Computed values

At the r²SCAN level, Si2CGe (space group C2/m, monoclinic) (remark: doubtful: a label or description may not fit the structure that was computed) shows a volume of 16 A^3/atom.
At the HSE level, Na2TlPTe4 (space group I-42m, tetragonal) shows a density of 4.654 g/cm³, an average nearest-neighbor distance of 2.753 angstrom, a lattice parameter along the a axis of 8.105 angstrom, a c-axis lattice parameter of 8.601 angstrom and an average first-shell bond length around the Te site of 2.452 angstrom.